Calculated properties

α-LiAlO2 (space group R-3m), -1% uniaxial strain along [0001] by RPBE -> lowest zone-centre optic mode frequency (negative when imaginary) 230.1 cm⁻¹, orientationally averaged electronic relative permittivity εr,∞ 3.100
WSe2 (space group R3m), on the lattice of WS2 by rVV10 -> calculated electronic band gap 0.69 eV [experiment: WSe2 (phase not stated): band gap 1.2 eV (indirect, bulk, p-type)]
Zn3PBi (space group Pmm2, no. 25), +2.4% (001) biaxial strain by revTPSS -> DOS within ~0.2 eV of EF 0.225 states/eV per atom, mean in-plane normal stress in the tension-positive convention 1.098 GPa
CuSi3 (space group P-6m2) by rSCAN (remark: doubtful: it includes the strain energy of another functional's geometry) -> formation energy 0.52 eV atom⁻¹